formula; space group; system; method; remark; result
double perovskite LiBa2ReO6; -; -; r2SCAN meta-GGA; -; "vibrational contribution to the free energy at 50 K 58 meV per atom; vibrational contribution to the free energy at 100 K 56 meV per atom; vibrational contribution to the free energy at 200 K 43 meV per atom; vibrational contribution to the free energy at 298 K 23 meV per atom; vibrational contribution to the free energy at 600 K -78 meV per atom; vibrational contribution to the free energy at 1000 K -268 meV per atom"
Ba6Ni5O15; R32; -; r²SCAN+U; -; "pressure dependence ∂ν_i/∂P of the highest-frequency vibration 4.7 cm-1/GPa; mode Grüneisen parameter of the highest-frequency phonon 0.78; minimum mode Grüneisen parameter for frequencies at or above 50 cm-1 0.49; bulk modulus B 108 GPa"
Hf2ON2; I4/mmm; -; r2SCAN meta-GGA; -; "percent a-axis strain at 1% volumetric strain 0.38; relative change in cell parameter c (%) for a relative volume change of 1% 0.24"
CuTaO3; C2/m, #12; -; r2SCAN meta-GGA; -; mean longitudinal optical phonon energy 71 meV
Sr2AuSb; Fm-3m, #225; -; r²SCAN+rVV10; without LO-TO splitting; maximum zone-center phonon frequency (no LO-TO splitting) 122 cm⁻¹
TlIn3S5; C2/m, #12; conduction-band electrons; HSE06 + SOC; -; max. power factor/τ (Seebeck magnitude ≥ 100 μV/K, T = 300 K) 8.3 ×10¹⁰ W/(m K² s)
MgFe2PdO6; R3, #146; at 300 kelvin; r²SCAN+U; -; "intragrain lattice thermal conductivity along a for a grain size of 100 nm 7.1 W m-1 K-1; single-grain lattice thermal conductivity κ_l (b axis, 100 nm grain) 7.1 W m-1 K-1; lattice thermal conductivity along the c axis within a single 100 nm grain 8.3 W m-1 K-1"
ZrNiGe; Pnma; -; HSE06 + SOC; -; "intrinsic c-axis thermopower at 300 K -36 μV/K; intrinsic c-axis thermopower at 600 K -75 μV/K; intrinsic c-axis thermopower at 900 K -97 μV/K"